DFT results

r2SCAN+rVV10 predicts that SiH4 adsorbed on β-Si3N4(10-10) with 4.5 NH2 and 4.5 NH per nm² (coverage 0.76 per nm², intact) (remark: not checked against measurements) has an adsorption energy (negative if bound) of -0.29 eV.
RPA@PBEsol//r2SCAN+rVV10 gives H2S(ads) on clean W(110) (coverage 0.88 per nm², intact) (remark: not checked against measurements; at best metastable, as a reacted form is lower in r2SCAN+rVV10) an adsorption energy (negative if bound) of -1.03 eV.